DFT results

| Compound | Space group | Method | MAE density [MJ/m³] | Magneto-crystalline anisotropy energy E_MCA [meV per magnetic atom] |
|---|---|---|---|---|
| Y₂Mg₂Fe | I4/mmm | r2SCAN+SOC | -0.89 | -0.67 |